Calculated properties

1. La₈MgHf₁₅Ir₁₆ [P4̄m2, No. 115]: r2SCAN elastic shear modulus 27 GPa, modulus of elasticity in tension 75 GPa
2. ScZn₂ [P6₃/mmc, No. 194]: r2SCAN elastic shear modulus 60 GPa, modulus of elasticity in tension 147 GPa
3. Sc₃Cu₄Ge₄ [Immm, No. 71]: r2SCAN+rVV10 elastic shear modulus 74 GPa, modulus of elasticity in tension 185 GPa
4. Nd2W2C3 [C2/m]: r2SCAN elastic shear modulus 99 GPa, modulus of elasticity in tension 246 GPa
5. MoPt₅ [Cmmm, No. 65]: r2SCAN elastic shear modulus 93 GPa, modulus of elasticity in tension 251 GPa
6. La₅Cu₂ [C2/c, No. 15]: r2SCAN elastic shear modulus 11 GPa, modulus of elasticity in tension 29 GPa
7. Ti₃Zn₂Ga [Cmmm, No. 65]: r2SCAN elastic shear modulus 65 GPa, modulus of elasticity in tension 165 GPa
8. Ca₄MgO₅ [I4, No. 79]: r2SCAN elastic shear modulus 82 GPa, modulus of elasticity in tension 199 GPa
9. Pt2TiSi [P63/mmc]: r2SCAN elastic shear modulus 68 GPa, modulus of elasticity in tension 184 GPa
10. La₂Zn₅In [Amm2, No. 38]: r2SCAN elastic shear modulus 42 GPa, modulus of elasticity in tension 103 GPa
11. Ba2Ta2O7 [Immm]: r2SCAN+rVV10 elastic shear modulus 76 GPa, modulus of elasticity in tension 190 GPa
12. MnFeCo₂ [P4/mmm, No. 123]: r2SCAN elastic shear modulus 124 GPa, modulus of elasticity in tension 310 GPa